PET-OMat-S (machine-learned potential) gives trigonal CoRhAl (space group P3m1) a modulus of rigidity (Hill average) of 83.70 GPa, a VRH Young's modulus of 214.2 GPa, an elastic stiffness coefficient c11 of 270.4 GPa, an elastic stiffness coefficient c12 of 115.0 GPa, an elastic stiffness coefficient c13 of 89.33 GPa and an elastic stiffness coefficient c33 of 332.9 GPa. DFT-r2SCAN predicts that orthorhombic Nb₄Ru₄CN₃ (space group Amm2) has a near-Fermi-level density of states (DOS, window half-width ≈ 0.4 eV) of 0.591 states/eV per atom and a total energy with respect to the I4mm-ordered phase of -4.492 meV/atom. MACE-MPA-0 (machine-learned potential) gives tetragonal BAl₄N₂P₃ (space group I-4m2) a modulus of rigidity (Hill average) of 55.48 GPa, a VRH Young's modulus of 144.0 GPa, an elastic stiffness coefficient c11 of 186.9 GPa, an elastic stiffness coefficient c12 of 61.13 GPa, an elastic stiffness coefficient c13 of 99.61 GPa and an elastic stiffness coefficient c33 of 178.5 GPa. DFT-r2SCAN gives PtSeO4 (space group Cmcm) (at 2.5 GPa) a hole eff. mass (directional harmonic avg.) of 2.301 m0. GFN1-xTB (tight binding) predicts that trigonal GeSi₅ (space group P3m1) (+2.4% strain along [11-20], no Poisson relaxation) has a strain energy per atom of 5.556 meV/atom and a stress along the uniaxial loading direction (positive for tension) of 3.220 GPa. DFT-r2SCAN gives trigonal Au₂SnP₂ (space group P-3m1) a volume of 19.6 Å^3/atom. TASK predicts that B1 aluminum nitride (+1.5% strain along [001], no Poisson relaxation) has an effective mass of electrons of 0.33 m0. HSE12 predicts that orthorhombic GaAlO₃ (space group Cmc2₁) has an optical absorption threshold at 10 per micron of 6.391 eV, a reflectance R at λ = 589 nm of 7.560 %, a refractive index at a wavelength of 589 nm of 1.758, an extinction coefficient k at 589 nm of 0.000, a refractive index at a wavelength of 193 nm of 2.049 and an extinction coefficient k at 193 nm of 0.160. DFT-PBEsol gives tetragonal Ti₂Nb₂WRu₃ (space group P4mm) (P4mm-ordered, unlike-pair fraction 33%) a near-Fermi-level density of states (DOS, window half-width ≈ 0.4 eV) of 0.623 states/eV per atom and a ΔE relative to the P4mm ordered structure (17% unlike pairs) of -11.71 meV/atom. DFT-r2SCAN predicts that triclinic Cu₄In₂Al₂S₆TeSe (space group P1) (P = 0.5 GPa) has a hole eff. mass (directional harmonic avg.) of 0.485 m0. GW (G0W0@PBE) predicts that orthorhombic yttrium oxide (space group Pbca) has a calculated Eg of 5.76 eV. Experiment gives Y2O3 (Ia-3) a band gap of 5.6 eV (approximate). EAM (force field) gives orthorhombic Ta₅Ni (space group Cmmm) a lowest optical-branch frequency at the BZ center (negative for an imaginary mode) of 32.73 cm⁻¹.